Calculated properties

4H-SiC(000-1) slab with one H atom bonded to each top-layer C atom, O atom (bonded to C and Si of the surface) of adsorbed atomic O, areal coverage of 1.02 per square nanometer; r2SCAN+rVV10 (remark: at best metastable, as a reacted form is lower; a bond of the surface opens); distance from adsorbate O to the bonded surface C atom 1.40 Å; distance from adsorbate O to the bonded surface Si atom 1.65 Å; Δz above the uppermost heavy atom of the adsorbate-free surface 0.7 Å
dehydrated a-SiO2 surface carrying free OH groups (1.4 per nm²) alongside strained, exposed Si atoms, O atom (bonded to C and Si, and to Si of the surface) of intact adsorbed SiPh(OMe)3, areal coverage of 0.69 per square nanometer; r2SCAN+rVV10 (remark: one small patch, and a learned potential made the glass; the surface is metastable, as it has a lower form; at best metastable, as a reacted form is lower); r(O-C) 1.48 Å; r(O-Si) 1.73 Å; distance from adsorbate O to the bonded surface Si atom 1.83 Å; Δz above the uppermost heavy atom of the adsorbate-free surface 0.2 Å
bare (001) surface of monoclinic HfO2, O atom (bonded to C; 3.7 Å above the adsorbate-free surface's top heavy atom) of intact adsorbed Mo(CO)6, areal coverage of 0.95 per square nanometer; r2SCAN+rVV10 (remark: the surface is metastable, as it has a lower form; a bond of the surface opens); r(O-C) 1.14 Å